First-principles data

Sc4NOCl4, sheet
functional: PBE
remark: doubtful
E_vac − EF: 4.3 eV

FeRhO4, 2D sheet
functional: PBE
E_vac − EF: 7.2 eV

MoTe2 (molybdenum ditelluride), 2D sheet, +3% uniaxial strain along the shortest lattice vector
functional: PBE
E_vac − EF: 4.7 eV

Hf2TaS2Se4, 2D sheet, in-plane εxx = εyy = +1.5%
functional: PBE
E_vac − EF: 5.0 eV

CoCrS2Br2, 2D sheet
functional: optB88-vdW
E_vac − EF: 5.9 eV

HgGeTe2, 2D sheet
functional: LDA
remark: doubtful
E_vac − EF: 5.2 eV

ZrSSe, 2D sheet, in the unit cell of TiSSe
functional: PBEsol
remark: doubtful
E_vac − EF: 5.5 eV

ReSSe, 2D sheet
functional: MS2
remark: doubtful
E_vac − EF: 4.2 eV

NiSe, sheet, +4% biaxial strain in its plane
functional: r²SCAN
E_vac − EF: 4.8 eV

NbS2 (niobium disulfide), 2D sheet
functional: PBE
E_vac − EF: 6.1 eV

In2GaSe4, 2D sheet, in-plane εxx = εyy = +3%
functional: RPBE
remark: doubtful
E_vac − EF: 4.0 eV

TiGePTe2, sheet
functional: PBEsol
remark: doubtful
E_vac − EF: 4.9 eV

Nb2Se3Te, sheet, +1% biaxial strain in its plane
functional: r²SCAN
remark: doubtful
E_vac − EF: 5.6 eV

NbSe2 (niobium diselenide), 2D sheet
functional: PBEsol
E_vac − EF: 5.6 eV

CuZn2I6, sheet
functional: PBE+rVV10L
E_vac − EF: 5.6 eV

NbW3Se8, 2D sheet, in the unit cell of NbW3S8
functional: r²SCAN
E_vac − EF: 5.4 eV